| formula | case | theory | remark | result |
|---|---|---|---|---|
| Si2H6 adsorbed on C54-TiSi2(111) with Si termination | - | detailed balance with unit sticking on r2SCAN+rVV10//rev-vdW-DF2 | the same calculation in rev-vdW-DF2 missed its lab check on binding energies; some starts fell apart, so it may be short-lived | log10(kd/s⁻¹) for desorption at 200 °C 9.8; log10(kd/s⁻¹) for desorption at 300 °C 10.9; log10(kd/s⁻¹) for desorption at 400 °C 11.6 |
| beta-silicon nitride | substitutional C on the Si site (C_Si), q = -1, S = 1/2, approximately C1 symmetry | DD-PBE0 on HSE06 geometries | this charge is never the stable one | total net spin on carbon atoms 0.64 electrons; total net spin on nitrogen atoms 0.20 electrons; total net spin on silicon atoms 0.15 electrons |
| pristine Ir(111) | C atom (bonded to H and 2 C, and to 2 Ir of the surface; C-C 1.47 to 1.51 Å, C-surface Ir 2.21 to 2.54 Å) of intact adsorbed CoCp2, θ = 0.98 nm⁻² | r2SCAN+rVV10 | partly dissociated, with a bond stretched by over 18% | r(C-H) 1.12 Å; vertical position with respect to the top non-H surface atom prior to adsorption 2.0 Å |
| alpha-gallium nitride | nitrogen vacancies, q = +3, w/o free-carrier scattering, directional avg. | r2SCAN + T-matrix and Boltzmann transport | this method missed its lab check on dopants that give free carriers; the defect's scattering is probably a little low; a lower structure may have been missed; this charge state may not be the stable one | lattice thermal conductivity κL (300 K, 1e17 defects/cm³) 240 W m⁻¹ K⁻¹; lattice thermal conductivity at 300 K for a defect concentration of 1 × 10¹⁸ cm⁻³ 233 W m⁻¹ K⁻¹; κL at 300 K with 1 × 10¹⁹ defects/cm³ 192 W m⁻¹ K⁻¹; lattice contribution to the thermal conductivity at 300 K with 1 × 10²⁰ defects per cm³ 93.5 W m⁻¹ K⁻¹; 300 K lattice thermal conductivity at a defect density of 1E21 cm-3 30.2 W m⁻¹ K⁻¹ |
| gas-phase dissociation Ni(EtCp)F⁺ → NiF⁺ + EtCp | - | ωB97M-V//ωB97X-D3(BJ) | not checked against measurements; spin-contaminated | 0 K dissociation energy 4.51 eV |
| reaction Ru(tmm)(CO)3* → Ru(CH2C(CH)CH2)(CO)3* + H* on Ru(0001) | tmm: trimethylenemethane | harmonic transition-state theory on optB88-vdW//rev-vdW-DF2 | the same calculation in rev-vdW-DF2 missed its lab check on barriers; a ligand is bound by another atom than usual | log10 of the reverse reaction rate per site in s⁻¹ at unit coverages and 300 °C 2.1 |
| OH- and H-passivated Si(100)-2×1 (one of each per dimer, OH lining one side of the row and H the other) | surface O atom (bonded to H and Si, and to In of the adsorbate; donating an H bond to O; level with the adsorbate-free surface's top heavy atom) beside intact adsorbed InMe3, θ = 0.85 nm⁻² | r2SCAN+rVV10 | - | r(O-H) 0.97 Å; r(O-Si) 1.69 Å; O–In(ads) bond length 2.36 Å; H···A contact length of the donated hydrogen bond (A = O) 2.10 Å |
| gas-phase ion-pair formation e⁻ + Si(nPr)(OMe) → Si(OMe)⁺ + nPr⁻ + e⁻ | - | ωB97M-V//ωB97X-D3(BJ) | not checked against measurements | thermochemical threshold at 0 K 9.13 eV |
| Fe–Br pair (neutral atoms, isolated) | lowest state found, referenced to the free atoms | scalar-relativistic ωB97M-V | not checked against measurements | interatomic potential at 1.2 Å 41.98 eV; interatomic potential at 1.3 Å 25.90 eV; interatomic potential at 1.4 Å 15.50 eV; interatomic potential at 1.5 Å 8.672 eV; interatomic potential at 1.6 Å 4.177 eV; interatomic potential at 1.8 Å -0.639 eV |
| pristine Rh(111) | C atom (in C5H5Ru; bonded to H, 2 C and Ru; one of 5 alike) of the adsorbed product of the step RuCp2 → Ru(C5H5)* + C5H5*, θ = 1.01 nm⁻² | RPBE ΔSCF on r2SCAN+rVV10 geometries | its lab check passed, but had no case like this; the product may have lower forms | EB(C 1s) (EF = 0, calibrated to one experimental line) 284.51 eV |
| Si(OEt)4 adsorbed on bare RuAl(110) | coverage 1.00 × 10¹⁴ cm⁻², molecular state | rev-vdW-DF2 | at best metastable, as a reacted form is lower in r2SCAN+rVV10 | shortest bond length between an Si atom of the adsorbate and an Ru atom of the surface 2.40 Å |
| the aqueous equilibrium [HfCl(OH)(H2O)6]²⁺ + Cl⁻ + H⁺ ⇌ [HfCl2(H2O)5]²⁺ + 2 H2O | - | LC-ωPBE-D3(BJ)/SMD//B3LYP-D4 with no outer waters and a literature proton hydration energy | not checked against measurements, and ωB97M-V/SMD's mean absolute error on binding constants is 8.1 log units | log Keq at 25 °C 4.6 |